HgMn3Cl8 (R-3m) was studied in r2SCAN+U+rVV10, where its in-plane (ab) hole effective mass equals 2.4 m_0.